Computed values

formula; symmetry; case; functional; result
tetragonal HfVSi; P4/nmm; (100) slab, 7.2 Å thick film; PBEsol; specific surface energy 2.8 J/m^2
monoclinic Li4Co3OF8; Cm; neutral vacant F site (site 6 of 8), supercell of 48 atoms; r2SCAN; "total spin magnetic moment of the cell 26 μB; largest local magnetic moment (spin contribution) 2.618 μB"